- orthorhombic WNdN3 (Pna21, orthorhombic), (100) surface: r²SCAN (remark: 4f levels left out) ionization energy 5.27 eV